Computed values

We ran PBEsol on HSE06 geometries on a Tc interstitial (Tc_{i}) in Si (charge 0, spin 1/2, about D2d symmetry, nucleus: Si with 4 Si at 2.33 to 2.39 Å and 1 Tc at 2.45 Å, 2.45 Å from the atom with the most spin, mean of 4 alike) (remark: not a gapped ground state in this method; sensitive to the k-mesh; the isotropic part lacks core polarization) and found that its isotropic ²⁹Si hyperfine coupling a is -5.11 MHz and its axial ²⁹Si hyperfine coupling b (A∥ = a + 2b) is -4.33 MHz.

When a F–B defect pair (FC–BC) in 4H-CSi (4H polytype, charge +1, spin 1/2, on the quasi-cubic site of C and the quasi-cubic site of C, about C1 symmetry, nucleus: Si with 4 C at 1.87 to 1.90 Å, 3.12 Å from the atom with the most spin) is calculated with DD-PBE0 on HSE06 geometries (remark: this charge is never the stable one; the isotropic part lacks core polarization), the isotropic ²⁹Si hyperfine coupling a is -93.1 MHz and the axial ²⁹Si hyperfine coupling b (A∥ = a + 2b) is -1.15 MHz.